{"compound": "NbW3Se7Te", "space_group": "P3m1", "system": "sulfur-on-selenium substitution (site 4 of 7), substituted fraction x = 1/21", "method": "DFT (LDA)", "remark": "doubtful: it includes the strain energy of another functional's geometry", "energy of substitution [eV]": -0.77}
{"compound": "open-framework Si (Si24)", "system": "zinc on a lattice site (site 1 of 3), substituted fraction x = 1/60", "method": "SevenNet-0 (machine-learned potential)", "energy of substitution [eV]": 0.49}
{"compound": "Nb5Ge2Sb", "space_group": "Fmmm", "system": "arsenic-on-antimony substitution, substituted fraction x = 1/4", "method": "DFT-PBEsol", "energy of substitution [eV]": -0.76}
{"compound": "Ti2GaC MAX phase", "space_group": "P6_3/mmc", "system": "tungsten-on-titanium substitution, substituted fraction x = 1/16", "method": "WC", "remark": "doubtful: it includes the strain energy of another functional's geometry", "energy of substitution [eV]": 0.79}